Calculated properties

Q: What does r2SCAN0 give for Ba15CrHf16O48 (barium chromium hafnium oxide) (I4mm, no. 107) (remark: the magnetic order is undecided)?
A: The net spin moment is 0.05 μB per atom.

Task: estimate the r²SCAN result for TbSbTe (Pnma, no. 62) (remark: 4f moments left out).
Answer: net spin moment 0.00 μB per atom

Task: estimate the HSE06 result for Mn5O8 (manganese oxide) (C2/m, no. 12).
Answer: net spin moment 0.00 μB per atom

Task: estimate the r2SCAN+U result for Sr7Cu8SnO16 (Cm).
Answer: net spin moment 0.06 μB per atom

Q: What does HSE06 give for yttrium(III) selenide (Y2Se3) (Ia-3, no. 206)?
A: The net spin moment is 0.00 μB per atom.

Task: estimate the r2SCAN+rVV10 result for L12 lanthanum tristannide (Pm-3m, no. 221).
Answer: net spin moment 0.00 μB per atom

Task: estimate the r²SCAN result for 3R-calcium disilicide (R-3m, no. 166).
Answer: net spin moment 0.00 μB per atom

Task: estimate the r²SCAN result for Mg8Al8SbO8N7 (P1, no. 1).
Answer: net spin moment 0.00 μB per atom